{"formula": "Li2SiSeO6", "sg": "R3, no. 146", "xc": "PET-OMat-S (machine-learned potential)", "volume [A^3/atom]": 9.4}